Calculated properties

- HfZn$_2$SiO$_6$ in R3: RPA@r2SCAN enthalpy of mixing ΔH$_{mix}$ from the R3c end members ZnHfO$_3$ and ZnSiO$_3$ -4.222 meV/atom